Task: estimate the rev-vdW-DF2 result for Ta$_{2}$VSnSe$_{8}$ in No. 156 (-3% uniaxial deformation along [11$\bar{2}$0]).
Answer: average DOS within approximately ±0.4 eV of the Fermi level 0.522 states/eV per atom, spin polarisation of the electronic states near the Fermi level 23.52 %, maximum local spin moment 1.189 μ_B, elastic strain energy 7.377 meV per atom and uniaxial normal stress (compression negative) -3.300 GPa